Compound	Symmetry	Method	ΔE relative to the Pm ordered structure (44% unlike pairs) [meV atom⁻¹]
monoclinic In3PAs2	Cm	HSE06	1.943